[GGA-PBE] Ga₃PBi₂ [Imm2], (100) surface, 8.5 Å thick (remark: doubtful: it includes the strain energy of another functional's geometry): E_surf = 0.3 J/m²
[GGA-PBEsol] ZnSiN₂ (zinc silicon nitride) [R3m], (112̄0) surface, 6.1 Å thick: E_surf = 1.3 J/m²
[MACE-MPA-0 (machine-learned potential)] Ni₂SrAs₂ [I4/mmm], (101) surface, 7.7 Å thick: E_surf = 0.6 J/m²
[GGA-PBEsol] AgReO₄ (silver perrhenate) [I4₁/a], (001) surface, 11.3 Å thick: E_surf = 0.2 J/m²
[GGA-PBEsol] Al₂CuCo [P4/mmm], (110) surface, 4.0 Å thick: E_surf = 1.8 J/m²
[GGA-PBE] HgZn2SeTe2 [Imm2], (100) surface, 6.4 Å film (remark: doubtful: it includes the strain energy of another functional's geometry): E_surf = 0.3 J/m²
[GGA-PBEsol] NiMo₃ [Pm3̄m], (111) surface, 6.6 Å thick: E_surf = 2.9 J/m²
[r²SCAN] WN (tungsten mononitride) [P6₃mc], (101̄0) surface, 7.5 Å thick (remark: doubtful: it includes the strain energy of another functional's geometry): E_surf = 1.4 J/m²
[r²SCAN] RuTaN [P4/nmm], (100) surface, 4.5 Å thick (remark: doubtful: it includes the strain energy of another functional's geometry): E_surf = 3.0 J/m²
[PET-MAD-S 1.6 (machine-learned potential)] half-Heusler MgCuBi [F-43m], (110) surface, 6.7 Å film: E_surf = 0.7 J/m²
[PET-OMat-S (machine-learned potential)] GaIn₂AsSb₂ [P3m1], (112̄0) surface, 8.8 Å thick: E_surf = 0.4 J/m²
[PET-OMat-S (machine-learned potential)] NiCoSi₄ [R3̄m], (112̄0) surface, 5.7 Å thick: E_surf = 1.5 J/m²
[rigid-ion Morse (force field)] ordered Mg₀.₇₅Zn₀.₂₅O [P4/mmm], (110) surface, 10.6 Å thick: E_surf = 1.1 J/m²
[PW91] AlZnV₂ [P4/mmm], (110) surface, 9.1 Å thick (remark: doubtful: it includes the strain energy of another functional's geometry): E_surf = 1.8 J/m²
[GGA-PBEsol] TiGeO₄ [Cmmm], (010) surface, 6.4 Å thick: E_surf = 0.7 J/m²
[GGA-PBE] NbTa₂C₃ [Immm], (010) surface, 4.5 Å thick: E_surf = 1.7 J/m²